Simulation summary

* high-temperature Ru$_2$Ge$_3$: vdW-DF theoretical width of the largest electronic gap close to E$_F$ 0.370 eV, theoretical energy separation between the highest filled and lowest empty states 0.370 eV; vs experiment: band gap 0.34 eV (high-temperature, thermal gap)
* orthorhombic Cs$_2$CoSiO$_4$ (Cmc2$_1$), Al$_\text{Si}$ defect, 1 in every 4 substituted: HSE06 net μ$_{spin}$ per cell 13 μB, highest spin magnetic moment among all atomic sites 2.995 μB
* monoclinic CaTlI$_3$ (P2$_1$/m): rVV10 theoretical minimum direct band gap 3.054 eV
* monoclinic ScSbS$_2$ (C2/c): PET-OMAD-S (machine-learned potential) average volume per atom 23 Å³ per atom
* In2AuCoSb2, (11-20) film, about 9 Å thick (on the ordered crystal's own axes), with Ga for the outermost In: r²SCAN average DOS within approximately ±0.2 eV of the Fermi level 0.488 states/eV per atom
* NbWAlC (P-3m1), Hg substituting for Al, 1 in 8: r2SCAN-L (remark: doubtful: it includes the strain energy of another functional's geometry) substitution energy E$_{sub}$ 1.5 eV
* hexagonal SnZnS$_2$ (P6$_3$mc), sheet, 2 ML: r2SCAN+rVV10 mean distance to the closest neighbouring atom 2.426 Å, thickness t measured between outermost atomic centres 12.47 Å, average interlayer spacing 7.891 Å
* triclinic K$_2$In$_2$I$_5$Br (P1): LDA (remark: doubtful) conduction-band effective mass 0.45 m₀